When orthorhombic BaB2Se6 [Cmce, No. 64] is calculated with r²SCAN+rVV10, the ΔHf is -0.69 eV/atom.
We ran r2SCAN meta-GGA on tetragonal LaMg6Zn2 [P4/mmm, No. 123] and found that its ΔHf is -0.16 eV/atom.